Calculated properties

According to r²SCAN with HSE06 band edges, a S-on-Ga antisite (SGa) in hexagonal gallium(III) sulfide (lattice site 6a (0.02 0.36 0.66), growth environment most favourable for its incorporation) has a formation energy (charge +2, Fermi level at VBM) of 1.40 eV, a formation energy (charge +1, Fermi level at VBM) of 1.00 eV, a formation energy (charge 0, Fermi level at VBM) of 1.87 eV, a formation energy (charge -1, Fermi level at VBM) of 2.90 eV, a formation energy (charge -2, Fermi level at VBM) of 4.89 eV and a formation energy (charge -3, Fermi level at VBM) of 6.92 eV. At the r²SCAN+rVV10 with HSE06 band edges level, a S monovacancy (VS) in ordered SrSe0.25S0.75 (C2/m) (2d site at (0, 0.5, 0.5), at the chemical potential limit giving the lowest defect formation energy) (remark: further charges may be stable) shows a formation energy (charge +2, Fermi level at VBM) of -3.85 eV, a formation energy (charge +1, Fermi level at VBM) of -2.33 eV and a formation energy (charge 0, Fermi level at VBM) of 0.45 eV. At the r²SCAN with HSE06 band edges level, a H interstitial (H_i) in silver bismuth sulfide (R-3m) (at the allowed chemical potentials that minimize its formation energy) shows a formation energy (charge +1, Fermi level at VBM) of 0.73 eV and a formation energy (charge -1, Fermi level at VBM) of 2.65 eV. According to r²SCAN+rVV10 with HSE06 band edges, As vacancy in Ge3As2Se6 (R-3m) (in the growth that favours it most) (remark: Its formation energy is below zero at every Fermi level, so either the crystal takes up this defect in bulk, or a competing phase that would limit it isn't listed) has a formation energy (charge 0, Fermi level at VBM) of -1.06 eV, a formation energy (charge -1, Fermi level at VBM) of -1.06 eV, a formation energy (charge -2, Fermi level at VBM) of -1.05 eV and a formation energy (charge -3, Fermi level at VBM) of -1.04 eV. According to r²SCAN+rVV10 with HSE06 band edges, Sc on Zr's site in 1T-ZrS2 (P-3m1) (in the growth that favours it most) has a formation energy (charge +1, Fermi level at VBM) of 1.69 eV, a formation energy (charge 0, Fermi level at VBM) of 1.31 eV and a formation energy (charge -1, Fermi level at VBM) of 1.33 eV. At the r²SCAN with HSE06 band edges level, the F self-interstitial (F_i) in Rb2NaAl6F21 (rubidium sodium aluminum fluoride) (C2) (at the allowed chemical potentials that minimize its formation energy) (remark: By its imaginary polar vibration the perfect crystal would distort at 0 K, and these numbers are for the undistorted form) shows a formation energy (charge +1, Fermi level at VBM) of 0.43 eV, a formation energy (charge 0, Fermi level at VBM) of 1.77 eV and a formation energy (charge -1, Fermi level at VBM) of 6.27 eV. At the r²SCAN with HSE06 band edges level, a Cl atom occupying an O lattice site (ClO) in zircon-type ZrSiO4 (at the allowed chemical potentials that minimize its formation energy) shows a formation energy (charge +1, Fermi level at VBM) of -1.11 eV, a formation energy (charge 0, Fermi level at VBM) of 4.19 eV and a formation energy (charge -1, Fermi level at VBM) of 8.89 eV. According to r²SCAN+rVV10 with HSE06 band edges, a P monovacancy (VP) in Rb4Th2P6Se18 (P-1) (2i site at (0.22, 0.09, 0.85), under the growth conditions most favorable for the defect) (remark: further charges may be stable) has a formation energy (charge +3, Fermi level at VBM) of 0.67 eV, a formation energy (charge +2, Fermi level at VBM) of 0.75 eV, a formation energy (charge +1, Fermi level at VBM) of -0.03 eV, a formation energy (charge 0, Fermi level at VBM) of 1.23 eV and a formation energy (charge -1, Fermi level at VBM) of 2.36 eV. At the r²SCAN+rVV10 with HSE06 band edges level, N on Se's site in Sr5SeS4 (C2/m) (in the growth that favours it most) shows a formation energy (charge +1, Fermi level at VBM) of 0.82 eV, a formation energy (charge 0, Fermi level at VBM) of 1.43 eV and a formation energy (charge -1, Fermi level at VBM) of 3.11 eV. According to r²SCAN with HSE06 band edges, Zn on Sc's site in Sc2Se3 (C2/m) (site 4g at 0 0.33 0, in the growth that favours it most) has a formation energy (charge +1, Fermi level at VBM) of 1.81 eV, a formation energy (charge 0, Fermi level at VBM) of 1.55 eV and a formation energy (charge -1, Fermi level at VBM) of 1.56 eV. At the r²SCAN with HSE06 band edges level, S vacancy in ZrOS (P213) (in the growth that favours it most) (remark: further charges may be stable) shows a formation energy (charge +2, Fermi level at VBM) of -2.57 eV, a formation energy (charge +1, Fermi level at VBM) of -0.42 eV and a formation energy (charge 0, Fermi level at VBM) of 2.14 eV. At the r²SCAN+rVV10 with HSE06 band edges level, a Br atom occupying a Se lattice site (BrSe) in GaSe2 (gallium selenide) (P1) (lattice site 1a (0.5 0.89 0.24), growth environment most favourable for its incorporation) shows a formation energy (charge +1, Fermi level at VBM) of 0.61 eV, a formation energy (charge 0, Fermi level at VBM) of 1.73 eV and a formation energy (charge -1, Fermi level at VBM) of 2.46 eV. According to r²SCAN with HSE06 band edges, a Li atom occupying a Ca lattice site (LiCa) in CaAgP (calcium silver phosphide) (P-62m) (at the allowed chemical potentials that minimize its formation energy) has a formation energy (charge 0, Fermi level at VBM) of 0.25 eV and a formation energy (charge -1, Fermi level at VBM) of 0.28 eV. At the r²SCAN with HSE06 band edges level, a H interstitial (H_i) in triclinic magnesium pyroborate (at the allowed chemical potentials that minimize its formation energy) shows a formation energy (charge +1, Fermi level at VBM) of -2.07 eV and a formation energy (charge -1, Fermi level at VBM) of 6.48 eV. At the r²SCAN with HSE06 band edges level, a H interstitial (H_i) in alpha-strontium cyanamide (at the allowed chemical potentials that minimize its formation energy) shows a formation energy (charge +1, Fermi level at VBM) of -0.56 eV, a formation energy (charge 0, Fermi level at VBM) of 2.76 eV and a formation energy (charge -1, Fermi level at VBM) of 4.82 eV. According to r²SCAN+rVV10 with HSE06 band edges, a Sr atom occupying an Ag lattice site (SrAg) in Ag2CaSiSe4 (I222) (at the allowed chemical potentials that minimize its formation energy) (remark: further charges may be stable) has a formation energy (charge +1, Fermi level at VBM) of 0.75 eV, a formation energy (charge 0, Fermi level at VBM) of 1.54 eV and a formation energy (charge -1, Fermi level at VBM) of 2.84 eV. According to r²SCAN with HSE06 band edges, P on Si's site in CaAlSiO4F (C2/c) (in the growth that favours it most) has a formation energy (charge +1, Fermi level at VBM) of -3.33 eV, a formation energy (charge 0, Fermi level at VBM) of 2.70 eV and a formation energy (charge -1, Fermi level at VBM) of 8.94 eV. According to r²SCAN+rVV10 with HSE06 band edges, a Si atom occupying a B lattice site (SiB) in Tl3BSe3 (P21/m) (at the allowed chemical potentials that minimize its formation energy) has a formation energy (charge +1, Fermi level at VBM) of 0.69 eV, a formation energy (charge 0, Fermi level at VBM) of 1.35 eV and a formation energy (charge -1, Fermi level at VBM) of 2.04 eV. According to r²SCAN with HSE06 band edges, Cu vacancy in SrCu2GeSe4 (Ama2) (in the growth that favours it most) has a formation energy (charge 0, Fermi level at VBM) of 0.74 eV and a formation energy (charge -1, Fermi level at VBM) of 0.83 eV. According to r²SCAN with HSE06 band edges, interstitial H in Li4TaNb3O12 (R3) (in the growth that favours it most) has a formation energy (charge +1, Fermi level at VBM) of -2.62 eV and a formation energy (charge -1, Fermi level at VBM) of 6.25 eV. According to r²SCAN+rVV10 with HSE06 band edges, Ni on Ge's site in chalcopyrite CdGeAs2 (I-42d) (in the growth that favours it most) has a formation energy (charge +2, Fermi level at VBM) of 2.21 eV, a formation energy (charge 0, Fermi level at VBM) of 1.62 eV, a formation energy (charge -1, Fermi level at VBM) of 1.92 eV, a formation energy (charge -2, Fermi level at VBM) of 2.57 eV and a formation energy (charge -3, Fermi level at VBM) of 3.87 eV. At the r²SCAN with HSE06 band edges level, an O monovacancy (VO) in potassium triniobate (Cmcm) (8f (0, 0.3, 0.59), growth conditions giving the lowest defect formation energy) (remark: further charges may be stable) shows a formation energy (charge +2, Fermi level at VBM) of -4.70 eV and a formation energy (charge 0, Fermi level at VBM) of 2.68 eV. According to r²SCAN with HSE06 band edges, Co on Al's site in Al6C3N2 (R-3m) (site 6c at 0 0 0.31, in the growth that favours it most) (remark: further charges may be stable) has a formation energy (charge -2, Fermi level at VBM) of 2.08 eV. According to r²SCAN+rVV10 with HSE06 band edges, a F atom occupying an O lattice site (FO) in smirnite (Bi2O5Te) (growth environment most conducive to this defect, lattice site 4c (0.21, 0.25, 0.35)) has a formation energy (charge +1, Fermi level at VBM) of -1.94 eV and a formation energy (charge -1, Fermi level at VBM) of 3.52 eV.